{"formula": "Ba3Cu2AgO6", "sg": "C2/m", "xc": "MACE-MPA-0 (machine-learned potential)", "polycrystalline transverse sound velocity [km s⁻¹]": 2.718, "Debye characteristic temperature from elastic data [K]": 355.1}
{"formula": "SnHfO3", "sg": "P2_1/m", "xc": "DFT (PBEsol)", "polycrystalline transverse sound velocity [km s⁻¹]": 2.644, "Debye characteristic temperature from elastic data [K]": 361.5}
{"formula": "Ta3Cu", "sg": "Cmmm", "xc": "DFT (PBEsol)", "polycrystalline transverse sound velocity [km s⁻¹]": 2.009, "Debye characteristic temperature from elastic data [K]": 266.0}
{"formula": "Fe4Cu5", "sg": "I4/mmm", "xc": "DFT (PBEsol)", "polycrystalline transverse sound velocity [km s⁻¹]": 2.327, "Debye characteristic temperature from elastic data [K]": 347.9}
{"formula": "FrTlIBr", "sg": "P2/m", "xc": "PET-MAD-S 1.6 (machine-learned potential)", "remark": "doubtful: it relaxed to a cell whose proportions differ from the given one's by over 8%", "polycrystalline transverse sound velocity [km s⁻¹]": 0.882, "Debye characteristic temperature from elastic data [K]": 81.25}
{"formula": "Sr2Ca2Cd2As2SbP", "sg": "Cm", "xc": "SevenNet-0+D3(BJ) (machine-learned potential)", "polycrystalline transverse sound velocity [km s⁻¹]": 2.004, "Debye characteristic temperature from elastic data [K]": 224.1}
{"formula": "SrAg2SiS3Se", "sg": "P1", "xc": "r2SCAN meta-GGA", "polycrystalline transverse sound velocity [km s⁻¹]": 1.978, "Debye characteristic temperature from elastic data [K]": 233.0}
{"formula": "Ac4N2O3", "sg": "C2/m", "xc": "r2SCAN meta-GGA", "polycrystalline transverse sound velocity [km s⁻¹]": 1.919, "Debye characteristic temperature from elastic data [K]": 229.5}
{"formula": "NiPt2Au9", "sg": "C2/m", "xc": "EAM (force field)", "polycrystalline transverse sound velocity [km s⁻¹]": 1.307, "Debye characteristic temperature from elastic data [K]": 174.6}
{"formula": "FeMnO3", "sg": "R-3", "xc": "DFT (PBEsol)", "polycrystalline transverse sound velocity [km s⁻¹]": 3.603, "Debye characteristic temperature from elastic data [K]": 570.2}
{"formula": "AgTlSnCl3F3", "sg": "P1", "xc": "SevenNet-l3i5 (machine-learned potential)", "polycrystalline transverse sound velocity [km s⁻¹]": 0.908, "Debye characteristic temperature from elastic data [K]": 102.4}
{"formula": "LaEu3Fe4C4", "sg": "I4mm", "xc": "DFT (PBEsol)", "polycrystalline transverse sound velocity [km s⁻¹]": 2.220, "Debye characteristic temperature from elastic data [K]": 291.4}
{"formula": "AgCuCdGeSe2S2", "sg": "C2", "xc": "PET-OMAD-S+D3(BJ) (machine-learned potential)", "polycrystalline transverse sound velocity [km s⁻¹]": 1.767, "Debye characteristic temperature from elastic data [K]": 213.4}
{"formula": "CoPd5", "sg": "P-62m", "xc": "DFT (PBEsol)", "polycrystalline transverse sound velocity [km s⁻¹]": 2.254, "Debye characteristic temperature from elastic data [K]": 313.3}
{"formula": "Tl3InP2Bi2", "sg": "C2", "xc": "MACE-MPA-0 (machine-learned potential)", "polycrystalline transverse sound velocity [km s⁻¹]": 1.190, "Debye characteristic temperature from elastic data [K]": 123.7}
{"formula": "AlSnSeS", "sg": "Ima2", "xc": "MACE-MPA-0 (machine-learned potential)", "polycrystalline transverse sound velocity [km s⁻¹]": 2.166, "Debye characteristic temperature from elastic data [K]": 244.6}
{"formula": "Zn2CdHgS4", "sg": "P-42m", "xc": "Stillinger-Weber (force field)", "polycrystalline transverse sound velocity [km s⁻¹]": 2.274, "Debye characteristic temperature from elastic data [K]": 270.2}
{"formula": "Sc8SiC5", "sg": "I-4", "xc": "PET-OMat-S (machine-learned potential)", "polycrystalline transverse sound velocity [km s⁻¹]": 4.203, "Debye characteristic temperature from elastic data [K]": 553.9}
{"formula": "molybdenum diarsenide", "sg": "Cmc2_1", "xc": "r2SCAN meta-GGA", "polycrystalline transverse sound velocity [km s⁻¹]": 3.661, "Debye characteristic temperature from elastic data [K]": 467.9}
{"formula": "Al2PSbO8", "sg": "Cmmm", "xc": "DFT-LDA", "polycrystalline transverse sound velocity [km s⁻¹]": 5.470, "Debye characteristic temperature from elastic data [K]": 871.9}
{"formula": "BeCu2GeSeS3", "sg": "Cm", "xc": "PET-OMAD-S (machine-learned potential)", "polycrystalline transverse sound velocity [km s⁻¹]": 2.886, "Debye characteristic temperature from elastic data [K]": 369.4}
{"formula": "ZnHgIn2F10", "sg": "P-1", "xc": "DFT (PBEsol)", "polycrystalline transverse sound velocity [km s⁻¹]": 1.681, "Debye characteristic temperature from elastic data [K]": 228.2}
{"formula": "Ba2FeAuN", "sg": "P4/mmm", "xc": "HSE06 hybrid DFT", "polycrystalline transverse sound velocity [km s⁻¹]": 1.949, "Debye characteristic temperature from elastic data [K]": 220.0}
{"formula": "Ba2Ga4TeSe7", "sg": "Pm", "xc": "PET-OMat-S (machine-learned potential)", "polycrystalline transverse sound velocity [km s⁻¹]": 1.666, "Debye characteristic temperature from elastic data [K]": 175.2}